DFT results

When the point defect Ir_Ti in rutile TiO₂ (charge 0, spin 1/2, about C2h symmetry, nucleus: Ir with 6 O at 1.96 to 2.02 Å, part of the defect and with the most spin) is calculated with hybrid DFT (HSE06) (remark: transition-metal guests' couplings missed their lab check; much of the isotropic part may be the PAW potential's error; the PAW potential made test molecules' isotropic parts too large; the orbital term is left out, and may be large; the isotropic part lacks core polarization; in a test radical the isotropic part was over 25% off the all-electron value), the isotropic ¹⁹³Ir hyperfine coupling a is -74.2 MHz.
We ran hybrid DFT (HSE06) on Ir on Si's site in 4H-SiC (P63mc) (4H polytype, charge -2, spin 3/2, on the hexagonal site of Si, about C3v symmetry, nucleus: Ir with 4 C at 2.06 to 2.08 Å, part of the defect and with the most spin) (remark: transition-metal guests' couplings missed their lab check; much of the isotropic part may be the PAW potential's error; the PAW potential made test molecules' isotropic parts too large; the orbital term is left out, and may be large; the isotropic part lacks core polarization; in a test radical the isotropic part was over 25% off the all-electron value) and found that its isotropic ¹⁹³Ir hyperfine coupling a is -28.6 MHz.